DFT results

NaSbP$_2$Se$_6$ (P2$_1$) | r2SCAN+rVV10 | net magnetic moment μ 0.00 μB per atom
Sc3RuSi3 (Pnma) | r2SCAN | net magnetic moment μ 0.00 μB per atom
Cu$_2$CdSiSe$_4$ (I$\bar{4}$2m) | r2SCANh | net magnetic moment μ 0.00 μB per atom
CsAgSn$_3$ (I4mm) | r2SCAN+rVV10 | net magnetic moment μ 0.00 μB per atom